DFT results

Crystal; Space group; System; Theory; Remark; Result; expt.
Ga₂ScIn₃N₆ (gallium scandium indium nitride); C2; -; GGA-PBEsol; -; hole mass (harmonic mean over directions) 0.610 m_e; -
AlAs (aluminum arsenide); -; uniaxial strain ε = -1.2% along [001]; GGA-PBE; -; "hole mass (harmonic mean over directions) 0.259 m_e; energy relative to the unstrained cell 0.773 meV/atom; uniaxial stress, positive in tension -0.847 GPa"; -
CsCl-type TlBr; -; -; GGA-PBEsol; -; hole mass (harmonic mean over directions) 0.308 m_e; hole mass = 0.7 m_e (cubic, polaron)
Mg4ZnCdO6; Pm; -0.5% biaxial strain in the (001) plane; r2SCAN meta-GGA; doubtful; hole mass (harmonic mean over directions) 1.578 m_e; -
Ti₂SnO₆ (titanium tin oxide); C2; ε_biax = -1% in the (001) plane; r2SCAN meta-GGA; doubtful; hole mass (harmonic mean over directions) 3.503 m_e; -
BiSb3S6; -; sheet, +2% uniaxial strain in its plane, at right angles to a shortest lattice vector, other dimensions held; GGA-PBE; -; "hole mass (harmonic mean over directions) 5.115 m_e; energy relative to the unstrained cell 0.143 meV/atom; uniaxial stress, positive in tension 0.102 N/m"; -
ordered Sn₀.₅Si₀.₅O₂; F4̄3m; -; GGA-PBE; doubtful; hole mass (harmonic mean over directions) 2.510 m_e; -
Li₂ScBiS₄ (lithium scandium bismuth sulfide); C2/m; -; GGA-PBE; -; hole mass (harmonic mean over directions) 0.711 m_e; -
InGa₃Al₂N₆ (indium gallium aluminum nitride); R3; ε_biax = -3% in the (0001) plane; DFT-LDA; -; hole mass (harmonic mean over directions) 0.534 m_e; -
ordered Ge₀.₂₅Si₀.₇₅O₂; Cmmm; +1.6% biaxial (001) strain at constant perpendicular cell length; TPSS; -; "hole mass (harmonic mean over directions) 1.312 m_e; energy relative to the unstrained cell 6.880 meV/atom; mean in-plane stress, positive in tension 8.280 GPa"; -
Sn3SSe5; P3m1; -; GGA-PBE; -; hole mass (harmonic mean over directions) 0.568 m_e; -
KLiTa₂O₆ (potassium lithium tantalum oxide); R3; -; DFT-LDA; doubtful; hole mass (harmonic mean over directions) 1.943 m_e; -
Pb₂ZrSnO₆ (lead zirconium tin oxide); Amm2; ε_biax = -1% in the (100) plane; GGA-PBEsol; -; "hole mass (harmonic mean over directions) 0.644 m_e; energy relative to the unstrained cell 2.703 meV/atom; mean in-plane stress, positive in tension -2.820 GPa"; -
B1 AgBr; -; -; r²SCAN+D3(BJ); -; hole mass (harmonic mean over directions) 0.558 m_e; "hole mass = 0.79 m_e (single crystal, polaron mass; one of two values from band anisotropy, cyclotron resonance)"
GaBN₂; R3m; under 10 GPa; r2SCAN meta-GGA; -; hole mass (harmonic mean over directions) 0.590 m_e; -
Hf₂ZrSiO₈; I4̄m2; ε_biax = -1.5% in the (001) plane; r2SCAN meta-GGA; -; "hole mass (harmonic mean over directions) 2.594 m_e; energy relative to the unstrained cell 7.038 meV/atom; mean in-plane stress, positive in tension -6.007 GPa"; -